Calculated properties

[DFT (r2SCAN)] RbZnScF6 (Imma), spin-restricted: volumetric mass density = 3.45 g/cm^3, cohesive energy per atom = 4.72 eV/atom
[DFT (r2SCAN)] MgOsSi (P4/nmm), spin-restricted: mean atomic volume = 16.8 Å3/atom
[vdW-DF3-opt2] Au3SBr (R3m): mean atomic volume = 25.3 Å3/atom
[DFT (r2SCAN)] Rh4Pt4Sb (I4/mmm): net spin moment = 0.00 μ_B/atom
[DFT (r2SCAN)] V3BN (Cmcm): volumetric mass density = 5.99 g/cm^3, cohesive energy per atom = 5.91 eV/atom, density of states at the Fermi level = 0.614 per eV per atom
[DFT (r2SCAN)] ScTiNi2Sn2 (R3m): mean atomic volume = 18.2 Å3/atom
[r²SCAN+U] FeAlO3 (R3c): calculated band-gap energy = 2.77 eV
[hybrid DFT (HSE06)] CsAuF2 (I4/mcm): calculated minimum direct band gap = 4.79 eV, volumetric mass density = 6.11 g/cm^3